First-principles data

We ran r2SCAN on Ag<sub>2</sub>Zn<sub>3</sub>F<sub>8</sub> (space group C2/m) and found that its electron effective mass along a direction 14° from [101] is 0.48 m0, its electron effective mass along a direction 24° from [10−1] is 0.51 m0 and its electron effective mass along [010] is 0.53 m0.
We ran r2SCAN on LaCuAsF (space group P4/nmm) (remark: metallic, and in good metals electrons carry most of the heat) and found that its bulk modulus divided by modulus of rigidity is 1.93, its longitudinal sound velocity is 4.97 km/s, its sound velocity v<sub>T</sub> (shear mode) is 2.75 km/s, its average speed of sound is 3.07 km/s, its Debye temperature is 352 K and its glass limit of κ<sub>lat</sub> is 0.87 W/mK.